Calculated properties

Q: What does HSE06+D3 give for RbLa2I5 (I4/mcm)?
A: The net magnetization is 0.0 μ_B/atom.